DFT results

r2SCAN predicts that ZnHg2CdTe4 [P-4m2] has a Debye temperature from elastic wave velocities of 158.6 K.